Computed values

W(110) at a terrace loading of 0.9 Br/nm², etch step *WBr3 + *Br → WBr4(g) (the W is an adatom, and takes Br from the terrace), lateral cell area of 1.13 nm²; RPBE//r2SCAN+rVV10 (remark: not checked against measurements; the initial surface has a lower form; the open-shell product is less sure); E_rxn to the isolated products: 3.86 eV
bare Mo(110) surface, reaction triazole → C2H2N3* + H* (by C-H scission; triazole = 1,2,4-triazole), lateral cell area: 1.12 nm²; r2SCAN+rVV10 (remark: not checked against measurements); annealed-surface reaction energy, separated reactants to adsorbed products: -3.11 eV
a-Al2O3 slab with 7.2 surface OH per nm², reaction SnCl4 → SnCl3* + Cl*, lateral cell area: 1.11 nm²; HSE06-D3(BJ)//r2SCAN+rVV10 (remark: not checked against measurements; one patch of a glass that a learned potential made; other bonds change too; the slab has a lower form); reaction energy to the adsorbed products, relative to the separated reactants: -1.17 eV
the reaction CH3O* → CH3* + O* on Rh(211); optB88-vdW//rev-vdW-DF2 (remark: not checked against measurements); ΔrE for separately adsorbed species: -0.21 eV
β-Si3N4(0001) surface with OH and NH densities of 6.0 and 6.0 nm⁻², respectively, reaction O-H* + Hf(NMe2)4 → O-Hf(NMe2)3* + HNMe2 (Hf(NMe2)4 = tetrakis(dimethylamido)hafnium) at a full inhibitor layer of bis(dimethylamino)dimethylsilane (bound by SiMe2(NMe2)2 + H* → SiC4H12N* + C2H7N; 2.0 per nm²), less one molecule per cell,, lateral cell area: 1.50 nm²; ωB97M-V//r2SCAN+rVV10 (remark: not checked against measurements; the separated products may be too high; the slab has a lower form); E(separated products) − E(separated reactants): -1.79 eV
Si2H6* + Cl* -> SiH3SiH2* + HCl* step on the Si-terminated TaSi2(10-12) slab; RPBE//rev-vdW-DF2 (remark: not checked against measurements; an adsorbate has partly split); ΔrE for separately adsorbed species: 0.79 eV
the reaction SiH2Cl2* → SiHCl2* + H* on Ni/Si-terminated NiSi(111); RPBE//rev-vdW-DF2 (remark: not checked against measurements); ΔrE for separately adsorbed species: -1.21 eV
the reaction MoOCl4* + Si* → MoOCl3* + SiCl* on Si-terminated hexagonal MoSi2(10-11); r2SCAN+rVV10//rev-vdW-DF2 (remark: this method puts whole depositions too far uphill); ΔrE for separately adsorbed species: -0.36 eV
reaction Al(CH3CH(CH2)CH3)(CH2CHCH2)* → Al(CH3CH(CH2)CH3)* + CH2CHCH2* on Al/Rh-terminated RhAl(110); optB88-vdW//rev-vdW-DF2 (remark: this method puts whole depositions too far uphill); ΔrE for separately adsorbed species: -0.31 eV
Si36N22C28H54 model of a-SiCN:H at 39 at% H, reaction Si-CH3 + H2S → Si-SH + CH4 of one molecule with one Si-CH3 bond, for one 1.87 Å Si–C bond selected for low product energy, attacked Si coordinated by 2 N and 2 C, leaving C by 3 H and 1 Si, at 109°, 110° and 114° to the breaking bond; r2SCAN+rVV10 (remark: this method missed its lab check on reaction energies; the glass is a bond-switching model); final-state energy relative to the free reactant molecule and pristine glass (by-product in the gas phase, negative if exoergic): -1.04 eV
amorphous HfO2 with 6.7 OH per nm², reaction O-H* + Hf(MeCp)2Me(OMe) → O-Hf(MeCp)2(OMe)* + CH4 (Hf(MeCp)2Me(OMe) = methoxo(methyl)bis(methylcyclopentadienyl)hafnium) at a full inhibitor layer of butylphosphonic acid (bound by BuPO3H2 + OH* → PC4H10O3* + H2O; 3.3 per nm²), 1.19 nm² cell; ωB97M-V//r2SCAN+rVV10 (remark: not checked against measurements; a spectator ligand has slipped on or left its metal; one patch of a glass that a learned potential made; the separated products may be too high); E(separated products) − E(separated reactants): -0.39 eV
H-Si(100) surface (2×1, 1 H on each dimer atom), etch step (*O)(*Si)(*SiH)SiH + F2(g) → (*O)(*SiH)SiHF + *SiF (F2 breaking the Si-Si back bond; O inserted in one of its back bonds), periodic slab with a lateral area of 1.18 nm²; rev-vdW-DF2//r2SCAN+rVV10 (remark: not checked against measurements); relative energy of the product (separated reactants = 0): -7.28 eV
bond scission of adsorbed CHCHCC(C)O that gives CCHCC(C)O* and H* on iridium (211); RPBE//rev-vdW-DF2 (remark: not checked against measurements); ΔrE for separately adsorbed species: 0.16 eV
clean GaAs(001)(2×4)-β2, reaction AsH3(g) → AsH2* + H* (dissociative adsorption) at the two atoms of one dimer (bare As and bare As), top dimer, 2.55 nm² surface cell; RPBE//r2SCAN+rVV10 (remark: not checked against measurements); product energy referenced to the separated reactants: 1.50 eV
the reaction SiH2Cl2* → SiH2Cl* + Cl* on Si-terminated C54-TiSi2(111); rev-vdW-DF2 (remark: not checked against measurements); ΔrE for separately adsorbed species: -0.31 eV
bare Ru(0001) surface, reaction SiMe3(NEt2) → SiMe3* + NEt2* (SiMe3(NEt2) = (diethylamino)trimethylsilane), lateral cell area: 1.01 nm²; RPBE//r2SCAN+rVV10 (remark: not checked against measurements); reaction energy to the adsorbed products, relative to the separated reactants: 0.63 eV